crystal & space group & case & theory & remark & result & measured \\
\hline
K3AuI2 & I4/mmm & - & PET-MAD-S 1.6 (machine-learned potential) & - & lowest optical phonon at the zone centre (negative if imaginary) 21.78 cm⁻¹ & - \\
ordered Al$_{0.5}$In$_{0.5}$GaS$_{2}$Se & P1 & ε = +2.4% along [010], all other strain components zero & DFT (PBEsol) & - & lowest optical phonon at the zone centre (negative if imaginary) 39.87 cm⁻¹ & - \\
triclinic SrLaZnNbO$_{6}$ & P1, triclinic & - & r2SCAN meta-GGA & doubtful & lowest optical phonon at the zone centre (negative if imaginary) 34.96 cm⁻¹; mean electronic relative permittivity 4.690; long-wavelength refractive index (mean over directions) 2.166 & - \\
hexagonal YTlSSe & P$\bar{6}$m2, hexagonal & -2.4% uniaxial deformation along [0001] & DFT (PBEsol) & - & lowest optical phonon at the zone centre (negative if imaginary) 38.21 cm⁻¹; mean electronic relative permittivity 8.218; long-wavelength refractive index (mean over directions) 2.867; birefringence (extraordinary less ordinary index) 0.116 & - \\
CuAu-ordered GaAlAs2 & P-4m2 & at 2 GPa & DFT (PBEsol) & - & lowest optical phonon at the zone centre (negative if imaginary) 78.11 cm⁻¹; mean lattice thermal conductivity at 300 K 38.41 W/(m K); lattice thermal conductivity across the c axis at 300 K 39.16 W/(m K); mean lattice thermal conductivity at 300 K with a single isotope of each element 38.90 W/(m K) & Al0.5Ga0.5As (alloy, F-43m) at ambient pressure: thermal conductivity 11 W/(m K) (alloy) \\
In3GaP2Sb2 & C2 & +1% biaxial strain in the (100) plane & r2SCAN meta-GGA & - & lowest optical phonon at the zone centre (negative if imaginary) 55.29 cm⁻¹ & - \\
cubic HgNi & Pm$\bar{3}$m, cubic & -2.25% biaxial strain parallel to (001), zero out-of-plane strain & PET-MAD-S 1.6 (machine-learned potential) & - & lowest optical phonon at the zone centre (negative if imaginary) 195.1 cm⁻¹ & - \\
γ-titanium monoaluminide & - & -2% uniaxial deformation along [001] & EAM (force field) & - & lowest optical phonon at the zone centre (negative if imaginary) 286.7 cm⁻¹ & - \\
triclinic MgBi$_{4}$O$_{8}$ & P$\bar{1}$, triclinic & +1% (001) biaxial strain & PET-OMAD-S+D3(BJ) (machine-learned potential) & - & lowest optical phonon at the zone centre (negative if imaginary) 54.44 cm⁻¹ & - \\
monoclinic Au$_{4}$AgIn & C2/m, monoclinic & +1.6% uniaxial deformation along [001] & HSE06 hybrid DFT & - & lowest optical phonon at the zone centre (negative if imaginary) 40.64 cm⁻¹ & - \\
2H-NbS2 & P63/mmc & +3% uniaxial strain along [11-20], other dimensions held & GFN1-xTB (tight binding) & doubtful: it relaxed to a cell whose proportions differ from the given one's by over 8% & lowest optical phonon at the zone centre (negative if imaginary) 24.20 cm⁻¹ & - \\
trigonal Al$_{5}$InAs$_{6}$ & P$\bar{3}$1m, trigonal & -2% uniaxial deformation along [1$\bar{1}$00] & DFT (PBEsol) & - & lowest optical phonon at the zone centre (negative if imaginary) 60.32 cm⁻¹ & - \\
trigonal Cd$_{3}$HgBe$_{2}$Te$_{6}$ & P3m1, trigonal & - & r2SCAN meta-GGA & - & lowest optical phonon at the zone centre (negative if imaginary) 16.38 cm⁻¹ & - \\
TiPt6Pd & P4/mmm & +2% biaxial strain in the (001) plane, other dimensions held & DFT (PBEsol) & - & lowest optical phonon at the zone centre (negative if imaginary) 83.80 cm⁻¹ & - \\
trigonal SnSeTe & P$\bar{3}$m1, trigonal & fixed TiSeTe cell & BEEF-vdW & - & lowest optical phonon at the zone centre (negative if imaginary) 22.74 cm⁻¹ & - \\
monoclinic Ti$_{2}$Ta$_{2}$C$_{3}$ & C2/m, monoclinic & - & r2SCAN meta-GGA & - & lowest optical phonon at the zone centre (negative if imaginary) 139.8 cm⁻¹ & - \\
Zn3Hg3Se2S4 & Cm & - & HISS & - & lowest optical phonon at the zone centre (negative if imaginary) 29.25 cm⁻¹ & - \\
cubic Nb$_{3}$WO$_{8}$ & Pm$\bar{3}$m, cubic & - & SevenNet-l3i5 (machine-learned potential) & - & lowest optical phonon at the zone centre (negative if imaginary) -198.7 cm⁻¹ & - \\
hexagonal HfTi$_{2}$ & P6/mmm, hexagonal & fixed HfZr$_{2}$ cell & DFT (PBEsol) & - & lowest optical phonon at the zone centre (negative if imaginary) 68.16 cm⁻¹; resistivity from phonons at 300 K (in the basal plane) 89.28 μΩ cm; resistivity from phonons at 300 K (along c) 102.7 μΩ cm; electron-phonon coupling constant λ 0.495; electrons' mean free path at 300 K 2.755 nm & - \\
trigonal ordered MoSe$_{1.25}$Te$_{0.75}$ & P3m1, trigonal & - & rVV10 & - & lowest optical phonon at the zone centre (negative if imaginary) 15.24 cm⁻¹ & - \\
AgO & P42/mmc & - & MACE-MPA-0 (machine-learned potential) & - & lowest optical phonon at the zone centre (negative if imaginary) 91.77 cm⁻¹ & - \\
trigonal In$_{2}$GaN$_{2}$As & P3m1, trigonal & - & MACE-MPA-0 (machine-learned potential) & - & lowest optical phonon at the zone centre (negative if imaginary) 56.27 cm⁻¹ & - \\
monoclinic carborundum (SiC) & C2/m, monoclinic & -3.6% uniaxial deformation along [100] & GFN1-xTB (tight binding) & - & lowest optical phonon at the zone centre (negative if imaginary) 203.4 cm⁻¹ & - \\
2H-SnS2 & P-3m1 & - & HSE06+D3 & - & lowest optical phonon at the zone centre (negative if imaginary) 206.1 cm⁻¹ & - \\